Hf(Ta) in TaW6Mo intermetallic (P4/mmm, no. 123) (substituted fraction x = 1/4) was studied in LDA (remark: doubtful: it includes the strain energy of another functional's geometry), where its ΔE_sub equals 0.17 eV.
Within PBEsol, Si(Ge) (5-fold site) in iron germanide Fe2Ge3 (P-4c2, no. 116) (substituted fraction x = 1/24) is found to have a ΔE_sub of -0.46 eV.
Within HSE06+D3(BJ), As(Se) (site 4 of 5) in Mo3VS3Se5 (P3m1, no. 156) (substituted fraction x = 1/15) (remark: doubtful: it includes the strain energy of another functional's geometry) is found to have a ΔE_sub of 1.76 eV.
Within PBEsol, Ti(V) in vanadium tungsten boride V2WB6 (P6/mmm, no. 191) (substituted fraction x = 1/6) is found to have a ΔE_sub of -1.16 eV.
Ir(Ta) in B1 tantalum carbide (substituted fraction x = 1/16) was studied in vdW-DF3-opt1, where its ΔE_sub equals 4.49 eV.
Si(Se) in kawazulite (Bi2Te2Se) (substituted fraction x = 1/7) was studied in r²SCAN+D3(BJ), where its ΔE_sub equals 3.26 eV.
Within PET-MAD-S 1.6 (machine-learned potential), Zr(Rh) in RhSn2 intermetallic (I4/mcm, no. 140) (substituted fraction x = 1/8) is found to have a ΔE_sub of 0.68 eV.
Within HSE06+D3(BJ), Ag(Te) in hexagonal gallium telluride (substituted fraction x = 1/16) (remark: doubtful: it includes the strain energy of another functional's geometry) is found to have a ΔE_sub of 2.68 eV.
Within PET-OMAD-S (machine-learned potential), Bi(S) (site 1 of 2) in ordered CdS0.6Se0.4 (Immm, no. 71) (substituted fraction x = 1/9) (remark: doubtful) is found to have a ΔE_sub of 2.37 eV.
Br(B) (6-fold site) in ruthenium boride Ru2B3 (P63/mmc, no. 194) (substituted fraction x = 1/24) was studied in TM (remark: doubtful: it includes the strain energy of another functional's geometry), where its ΔE_sub equals 7.22 eV.
Nb(Hf) (12-fold site) in hafnium vanadium arsenide Hf6VAs2 (P31m, no. 157) (substituted fraction x = 1/18) was studied in HSE06 (remark: doubtful: it includes the strain energy of another functional's geometry), where its ΔE_sub equals -0.29 eV.
In(Si) (site 2 of 3) in ordered Sn0.1875Si0.3125Ge0.5 (I-4, no. 82) (substituted fraction x = 1/10) was studied in MACE-MPA-0 (machine-learned potential), where its ΔE_sub equals 0.25 eV.
Within HSE06, Co(Bi) in strontium bismuth oxide SrBi2O6 (P-31m, no. 162) (substituted fraction x = 1/6) (remark: doubtful) is found to have a ΔE_sub of 1.53 eV.
Ba(Ti) in c-titanium disulfide (substituted fraction x = 1/16) was studied in PBEsol (remark: doubtful), where its ΔE_sub equals 2.46 eV.
O(S) (6-fold site) in niobium sulfide Nb3S4 (P63/m, no. 176) (substituted fraction x = 1/16) was studied in MS-B86bl (remark: doubtful: it includes the strain energy of another functional's geometry), where its ΔE_sub equals -0.47 eV.
Au(Ag) (next to 2 Ag, 4 Cu, 2 In and 3 Sn) in Ag3Cu2InSn2 intermetallic (Pm, no. 6) (substituted fraction x = 1/12) was studied in SG4 (remark: doubtful: it includes the strain energy of another functional's geometry), where its ΔE_sub equals -0.20 eV.